Simulation summary

Task: estimate the r2SCAN result for Cs2KSbF6 [I4/m].
Answer: quadrupolar coupling at the ¹²¹Sb nucleus 0.07 mm/s

Task: estimate the r2SCAN result for AlSbB2O6 [C2].
Answer: quadrupolar coupling at the ¹²¹Sb nucleus 16.68 mm/s